Computed values

[PBEsol] TaNbW₂Co₈ (P3m1, no. 156), -3% uniaxial strain parallel to [11̄00]: mean density of states in a window of roughly ±0.4 eV centred on EF = 1.457 states/eV per atom, ΔE vs. the undeformed cell = 14.32 meV/atom, applied uniaxial stress (σ > 0 for tension) = -12.93 GPa
[r2SCAN] SrPbF₆ (R3̄, no. 148): incompressibility = 52 GPa
[r²SCAN+rVV10] Ti₂NbPt (Ama2, no. 40): mean density of states in a window of roughly ±0.2 eV centred on EF = 0.724 states/eV per atom
[r²SCAN-L] Mn₂B₂Ge (Cmmm, no. 65): mean density of states in a window of roughly ±0.2 eV centred on EF = 0.540 states/eV per atom, spin polarization near the Fermi level = 36.38 %, largest local magnetic moment (spin contribution) = 0.876 μ_B
[PBEsol] Cd5Hg2Te7 (R3m) (remark: doubtful: the gap is so narrow that the bands may be crossed or inverted): theoretical energy band gap = 0.04 eV
[MS-B86bl] Sc₅Pt₄In (P4/mmm, no. 123) (remark: doubtful): mean density of states in a window of roughly ±0.2 eV centred on EF = 0.512 states/eV per atom
[r²SCAN+rVV10] HfSnPt₂Se₈ (C2/m, no. 12): lattice parameter along the a axis = 23.90 angstrom, unit-cell parameter b = 3.746 angstrom, cell parameter along the c axis = 6.564 angstrom, ρ = 7.742 g/cm3, average distance from each atom to its closest neighbor = 2.597 angstrom, interaxial angle β in the conventional cell = 105.7 degrees
[LDA] Hf2TaSe6 (R-3): mean density of states in a window of roughly ±0.2 eV centred on EF = 0.414 states/eV per atom
[LDA] C₂H₁₀N₂O₅ (P2₁2₁2, no. 18), under 8 GPa (remark: doubtful): directional harmonic mean hole mass ⟨1/mh*⟩⁻¹ = 2.403 m0
[HSE06] InGaAl₆Sb₈ (Cm, no. 8): theoretical direct gap Eg,dir = 1.242 eV
[r2SCAN] BaCaGeS₄ (P2₁/m, no. 11), -1% uniaxial strain parallel to [100]: lattice parameter along the a axis = 6.587 angstrom, unit-cell parameter b = 6.769 angstrom, cell parameter along the c axis = 8.424 angstrom, ρ = 3.512 g/cm3, average distance from each atom to its closest neighbor = 2.416 angstrom, shortest Ca nearest-neighbour distance = 2.838 angstrom
[PBEsol] SmSF (P4/nmm, no. 129), under 16 GPa: net magnetization = 1.67 Bohr magnetons per atom